We ran the study of a defect in HSE06 (with r²SCAN's lattice and size correction) on a Tc-for-Mo substitution in scandium molybdenum oxide Sc2Mo3O12 (R-3c) and found that its HSE06 donor transition level of the dopant below the conduction-band minimum is 1.99 eV, its HSE06 defect acceptor level above the VBM is 4.12 eV and its ionisation energy of the defect's deepest level with respect to the nearer band edge (HSE06) is 1.99 eV.

When C2 N1 Sc1 Zr2 (Immm) is calculated with r2SCAN meta-GGA, the formation energy is -1.3 eV/atom.

We ran r2SCAN meta-GGA on B1 Fe4 P2 (I4/mcm) (remark: the magnetic order is undecided) and found that its largest atomic magnetic moment is 2.13 μ_B, its saturation magnetic polarisation Js is 0.00 T, its modulus of the electron spin polarization P(EF) is 0.00 % and its energy of the lowest non-ferromagnetic order relative to the ferromagnetic state is -4 meV per magnetic atom.

We ran r2SCAN meta-GGA on Ba3 Cl2 Ho2 O5 (I4/mmm) and found that its shear modulus is 36 GPa and its Young modulus is 93 GPa.

We ran r2SCAN meta-GGA on C15 ZrFe2 (Fd-3m) and found that its largest atomic magnetic moment is 2.51 μ_B, its saturation magnetic polarisation Js is 0.93 T, its modulus of the electron spin polarization P(EF) is 11 % and its energy of the lowest non-ferromagnetic order relative to the ferromagnetic state is 151 meV per magnetic atom. As measured, it has an ordered moment of 1.56 μB (MgCu2 type, for Fe) and a saturation moment per atom of 1.07 μB (C15).

When Ca17 Cu1 Mo5 O36 Re1 (P1) is calculated with r2SCAN meta-GGA, the net magnetic moment μ is 0.0 Bohr magnetons per atom.

We ran r2SCAN meta-GGA on the (001) face of silver scandium tin selenide AgScSnSe4 (Imma) and found that its E_surf is 0.4 J/m2.

We ran r²SCAN+D4 on Ca1 Hf1 N15 O1 Y14 (P4/mmm) and found that its formation energy is -2.1 eV/atom.

When intermetallic Ba6Mg19In4 (F-43m) is calculated with r2SCAN meta-GGA, the shear modulus is 21 GPa and the Young modulus is 50 GPa.

We ran r2SCAN meta-GGA on intermetallic PdHg3 (Cmcm) and found that its density is 13.31 g/cm^3, its energy relative to competing phases is 119 meV per atom, its E_coh is 1.40 eV/atom and its DOS at the Fermi level is 0.35 per eV per atom.

We ran the study of a defect (r²SCAN+rVV10, against HSE06's band edges) on a Rb vacancy defect in Br4 O3 Rb6 Sn2 (P-3m1) and found that its mid-gap defect formation energy in the most favourable chemical-potential limit is 0.25 eV.

We ran r2SCAN meta-GGA on the potassium tantalum molybdenum oxide KTaMoO6 (Cc) and found that its net magnetic moment μ is 0.0 Bohr magnetons per atom.

We ran r2SCAN meta-GGA on a (001)-oriented intermetallic La4Pt9Ga24 surface (C2/m) and found that its E_surf is 1.1 J/m2.

We ran r²SCAN+rVV10 on Ge1 O7 S1 Se1 (P-3) and found that its formation energy is -1.3 eV/atom.

When As3 Bi2 K3 O12 (C2/c) is calculated with HSE06 hybrid DFT, the computed VBM–CBM gap is 5.0 eV.

When the (110) face of lanthanum rhodium silicide LaRhSi3 (I4mm) is calculated with r2SCAN meta-GGA, the E_surf is 1.3 J/m2.

We ran r2SCAN meta-GGA on NdAlO3 (Imma) (remark: 4f moments left out) and found that its net magnetic moment μ is 0.0 Bohr magnetons per atom.

We ran r2SCAN meta-GGA on a (100)-oriented Br3 Sb1 Sr3 surface (I4132) and found that its ionization potential (IP) is 3.8 eV.

When the strontium tin selenide Sr3Sn4Se (I4/mcm) is calculated with r²SCAN+rVV10, the net magnetic moment μ is 0.0 Bohr magnetons per atom.

When As2 Cr1 O12 Zr2 (Pbcn) is calculated with HSE06 hybrid DFT, the computed minimum direct band gap is 3.77 eV.

When the (130) face of lanthanum osmium boride LaOs4B4 (P42/n) is calculated with r2SCAN meta-GGA, the E_surf is 2.3 J/m2.

When the cesium gallium titanium oxide CsGaTi2O6 (Immm) is calculated with r²SCAN+rVV10, the atomic volume is 14 A^3/atom.

We ran r2SCAN meta-GGA on YbPtInGa (Cmc21) and found that its net magnetic moment μ is 0.0 Bohr magnetons per atom.

When Ag1 Ge4 Lu7 O20 (P21/c) is calculated with r2SCAN meta-GGA, the formation energy is -2.8 eV/atom.